Simulation summary

Ge1 Ta1 W2 [P4$_{2}$/n] was studied in DFT (r2SCAN), where its energy of formation equals 0.0 eV per atom.
Within r2SCAN+rVV10, Ga1 S2 [Ima2] is found to have a volume of 23 Å³ per atom.
Within DFT (PBEsol), Fe4N [Cmce] is found to have a density of 7.89 g/cm³, an energy above competing phases of 38 meV/atom and a states at Fermi level of 1.05 per eV per atom. Experimentally, Fe4N (E2_1 cubic, Pm-3m) has a density of 7212 kg/m³.
Within r2SCAN+rVV10, phosphorus trifluoride [P6$_{3}$] is found to have a net moment of 0.0 μB per atom.